At the HSE06 level, FeIr2Cd3 (P4/mmm, tetragonal) (lattice fixed to that of FeIr2Al3) shows a N(E) within ~0.2 eV of E_F of 0.258 states/eV per atom, a DOS spin polarization near E_F of -26.68 % and a max. atomic spin moment m_s of 2.960 Bohr magnetons.

At the MS2 level, MgZr2Ga (P4/mmm, tetragonal) shows a N(E) within ~0.2 eV of E_F of 0.789 states/eV per atom.

According to r2SCAN+SOC, ruthenium aluminide (RuAl) (P213, cubic) has a N(E) within ~0.2 eV of E_F of 0.724 states/eV per atom.

At the HSE06 level, WMoGa (I4mm) (on the lattice of TaMoGa) shows a N(E) within ~0.2 eV of E_F of 0.647 states/eV per atom and a Fermi-surface average of v_F of 4.900 10⁵ m/s.

At the HSE06 level, MnZnGe (P4/nmm, tetragonal) (remark: not the ground state) shows a N(E) within ~0.2 eV of E_F of 0.294 states/eV per atom, a DOS spin polarization near E_F of -18.44 % and a max. atomic spin moment m_s of 4.140 Bohr magnetons.

At the optB86b-vdW level, TaMo3CN3 (P3m1, trigonal) shows a N(E) within ~0.2 eV of E_F of 0.586 states/eV per atom.

At the revTPSS level, WFe3Si2 (P4/mmm, tetragonal) (+0.75% [100] uniaxial strain) shows a N(E) within ~0.2 eV of E_F of 0.461 states/eV per atom.

At the GGA-PBEsol level, HfWN2 (P-6m2, hexagonal) shows a N(E) within ~0.2 eV of E_F of 0.392 states/eV per atom and a Fermi-surface average of v_F of 6.306 10⁵ m/s.

According to HSE06, C15 TaV2 (Fd-3m, cubic) (+0.8% (111) biaxial strain) has a N(E) within ~0.2 eV of E_F of 1.129 states/eV per atom, a strain-induced change in total energy of -0.644 meV atom⁻¹ and an average in-plane stress (tensile positive) of 0.263 GPa.

According to HSE06, Ag3Bi (Pmmn, orthorhombic) has a N(E) within ~0.2 eV of E_F of 0.242 states/eV per atom.

At the HISS level, ZrNiSi (Imma, orthorhombic) shows a N(E) within ~0.2 eV of E_F of 0.455 states/eV per atom.

At the LDA+U+SOC level, BaAg4Sb2 (R-3m, rhombohedral) shows a N(E) within ~0.2 eV of E_F of 0.190 states/eV per atom.

According to r²SCAN, RhSn2 (Fm-3m) has a N(E) within ~0.2 eV of E_F of 0.365 states/eV per atom, a Fermi-surface average of v_F of 8.880 10⁵ m/s, a G_H of 34.08 GPa, an aggregate Young's modulus Y (VRH) of 92.96 GPa, an elastic constant C11 of 163.1 GPa and an elastic constant C12 of 89.15 GPa.

At the LDA level, Ag7In (Fm-3m, cubic) shows a N(E) within ~0.2 eV of E_F of 0.203 states/eV per atom.

At the HISS+SOC level, BaGa2Si2 (P-3m1, trigonal) shows a N(E) within ~0.2 eV of E_F of 0.093 states/eV per atom.

According to WC, BaPd2Cu3 (P6/mmm, hexagonal) (lattice fixed to that of BaNi2Cu3) has a N(E) within ~0.2 eV of E_F of 0.276 states/eV per atom.